Task: estimate the r2SCAN result for Cs4Cu3Ag in Pmm2 (+1% biaxial strain in the (001) plane).
Answer: calculated band gap E_g 0.00 eV

Q: What does PBEsol give for Mg2AsSbO6 in R-3?
A: The average ε_∞ is 5.295, the long-wavelength index of refraction (isotropic average) is 2.301 and the Δn (n_e − n_o) is 0.218.

Task: estimate the TPSS result for TiAl (titanium aluminide) in Pmma.
Answer: V/N 15.9 Å^3/atom

Q: What does r2SCAN give for BeCd3ZnTe5 in R3m?
A: The lowest ω_opt(Γ) (< 0 if imaginary) is 22.80 cm-1, the average κ_L at room temperature is 3.567 W/mK, the κ_ph(300 K) perpendicular to the c axis is 3.804 W/mK and the isotopically pure lattice thermal conductivity κ_pure at room temperature, averaged over x, y and z is 3.632 W/mK.